## SrMgZn₂Ge₂, (112̄0) thin film, ~9 Å thick, indexed on the ordered crystal's axes, outermost Zn replaced by Cd
DFT-HSE06 results
work function: 3.39 eV

## La₂SeF₂Cl₂ (R3̄m), 2D slab, number of layers: 1
r2SCAN+D3(BJ) results
hole mass (harmonic mean over directions): 0.648 m_e

## Ba₂ZnAgPb₂ (C2/m)
GAM results
remark: doubtful: it includes the strain energy of another functional's geometry
formation energy: 0.00 eV/atom

## Ta₄VMn₅ (101) (P4/mmm), d_slab = 11.7 Å
DFT-HSE06 results
density of states within about 0.2 eV of the Fermi level: 0.281 states/eV per atom

## YNi4Sb2 (P42/mnm), neutral Sb-on-Y antisite, 28-atom cell
TM results
density of states within about 0.4 eV of the Fermi level: 0.801 states/eV per atom

## Sr₂CuSO₂ (Immm)
DFT-r2SCAN results
formation energy: -1.87 eV/atom

## Pt7Cu (Fm-3m), Ag substituting for Cu, 1 in 4
DFT-PBEsol results
lattice constant a: 7.785 Å
mean distance from the doped site to its 12 nearest neighbours: 2.793 Å
change in volume per atom: 0.871 %

## V₂Pd₃Au₃ (Fmmm)
DFT-r2SCAN results
volume: 15.9 Å³/atom

## SnBiSbTe₄, neutral tin antisite on the antimony site in a sheet, 28-atom supercell
DFT-r2SCAN results
height between the outermost atoms: 11.19 Å
mean outward shift of the defect site's first shell of neighbours: 0.009 Å
largest shift of a host atom: 0.040 Å

## Y6As2PTe3 (P-1), neutral Y vacancy (next to 2 As, 1 P and 3 Te), 36-atom cell, from the pure elements
DFT-PBEsol results
formation energy: 2.99 eV

## FrK₂CrO₄ (I4̄2m)
DFT-PBEsol results
remark: without LO-TO splitting
highest zone-center phonon: 793 cm-1

## Sc2In2GaN5 (C2/m), (100) surface, 18.4 Å film
PET-OMat-S+D3(BJ) (machine-learned potential) results
surface energy: 2.75 J/m2

## Ga4AlAs4Sb (R3m), (11-20) surface, 4.1 Å film
DFT-PBEsol results
ionization potential: 5.21 eV

## SnSTe (I41md), As substituting for Te, 1 in 8
DFT-PBEsol results
density of states within about 0.4 eV of the Fermi level: 0.341 states/eV per atom

## ordered Zr₀.₅Ti₀.₅Se₁.₅Te₀.₅ (P3m1), neutral tellurium vacancy, 54-atom supercell
rVV10 results
density of states within about 0.4 eV of the Fermi level: 0.433 states/eV per atom

## TaZn₃ (0001) (P6₃/mmc), d_slab = 20.0 Å
DFT-HSE06 results
work function: 4.24 eV

## Pt7Sb (Fm-3m), neutral Pt-on-Sb antisite, 32-atom cell, Pt-rich
DFT-PBEsol results
formation energy: 0.33 eV

## FeNb2O6 (C2/m), (001) surface, 6.0 Å film
LDA+U results
remark: doubtful: it includes the strain energy of another functional's geometry
surface energy: 1.38 J/m2

## ordered Zr₀.₅Ti₀.₅Au₃ (C2/m), hafnium on the zirconium site, on 1 of 4 sublattice sites
PET-OMAD-S (machine-learned potential) results
substitution energy: 0.11 eV

## BeZnS₂ (Pmn2₁)
HSE12s results
electron effective mass: 0.38 m_e

## Hg₃Se₂Cl₂ (I2₁3), bismuth on the selenium site, on 1 of 8 sublattice sites
PBEsol+D3(BJ) results
remark: doubtful: it includes the strain energy of another functional's geometry
substitution energy: 1.86 eV

## La3IrPt2 (C2/m), (100) surface, 20.6 Å film
DFT-r2SCAN results
surface energy: 1.03 J/m2

## YAl3O6 (C2/c), (100) surface, 9.6 Å film
r2SCAN+D3(BJ)-ATM results
electron affinity: 2.00 eV

## Co₂PtPd (100) (P4/nmm), d_slab = 4.0 Å
DFT-HSE06 results
magnetic moment: 1.29 μB/atom